DFT results

| formula | space group | case | method | result |
|---|---|---|---|---|
| orthorhombic lithium indium diselenide | No. 33 | - | r2SCAN+rVV10 | volume 25.9 Å³/atom |
| orthorhombic lithium orthozirconate | No. 63 | - | r²SCAN | bulk modulus 77 GPa |
| monoclinic Pt2SbTe3 | No. 12 | - | r²SCAN | energy of formation -0.43 eV/atom |
| hexagonal sodium orthoborate | No. 176 | - | r²SCAN | calculated band gap 3.30 eV |
| orthorhombic Al4MgAs4Te | No. 29 | Si_As | the study of a defect (r2SCAN+rVV10, against HSE06's band edges, with one trapped carrier's self-interaction removed) | defect's formation energy in mid-gap, under the growth that favours it 0.72 eV |
| triclinic WTi7Lu15LiO40 | No. 1 | - | r²SCAN | density 7.08 g/cm³; energy above competing phases 93 meV/atom; cohesive energy 6.96 eV/atom |
| BaMg30B42 | P3 | - | r²SCAN | calculated band gap 0.00 eV |
| triclinic RhMg2Cs2Sb3O12 | No. 2 | - | r²SCAN | mean surface energy of the equilibrium shape 0.70 J/m²; share of the equilibrium shape on its main form of face 27 %; flatness of the equilibrium shape 1; elongation of the equilibrium shape 2.2; formation energy of a 5 nm particle -1.771 eV per atom |